First-principles data

With DFT-LDA, we obtain for Hf₃STe₃Se₂ in P1, #1 a mean atomic volume of 26 A^3/atom.